Calculations on orthorhombic Nb13Pt3 in Amm2 with r2SCAN yield a magnetic moment of 0.00 μB per atom.
With r2SCAN, we obtain for monoclinic Ga6Mn5 in C2/m (NSP calculation) a volume of 13.0 Å³ per atom.
With r2SCAN, against HSE06's band edges, we obtain for a strontium-on-scandium substitution in scheelite-type O4ScV a defect's donor level, below the conduction-band bottom of 3.26 eV, a defect's acceptor level, above the valence-band top of 0.72 eV and a defect's deepest level, from the nearer band edge of 0.72 eV.
With r2SCANh, we obtain for monoclinic Ga24O48Si5Zr in P2/m a volume of 10.6 Å³ per atom.
With r2SCAN, we obtain for hexagonal Fe2Mn3Si3 in P63/mcm a density of 6.15 g/cm³, an energy above competing phases of -14 meV/atom, a cohesive energy of 4.49 eV/atom and a states at Fermi level of 0.39 per eV per atom.
With HSE06, we obtain for hexagonal BiO19Ta7 in P-6c2 a calculated least direct gap of 4.52 eV and a calculated band gap with spin-orbit coupling of 4.06 eV.
With HSE06, we obtain for α-Cr2O4Sr a largest atomic moment of 2.43 μB, a magnetisation of 0.00 T and a lead of parallel spins over the best other order of -34 meV per magnetic atom.
Calculations on monoclinic InS3Y in P21/m with HSEsol yield a calculated band gap of 2.98 eV.
Calculations on the (110) surface of MnCo5Ga4 in P4/mmm with RPBE yield an adsorption energy of H by RPBE of -0.62 eV, an adsorption energy of N by RPBE of -1.19 eV and an adsorption energy of H less that of N by RPBE of 0.57 eV.
With r2SCAN, we obtain for orthorhombic SbZr in Cmcm (remark: the magnetic order is undecided) a magnetic moment of 0.06 μB per atom.
Calculations on monoclinic LiMn3O13P3 in P21/m with r2SCAN+U yield a largest atomic moment of 3.44 μB, a magnetisation of 0.00 T and a lead of parallel spins over the best other order of -2 meV per magnetic atom.
Calculations on cubic Hf2InTc in Fm-3m with r2SCAN+rVV10 yield a volume of 19.0 Å³ per atom.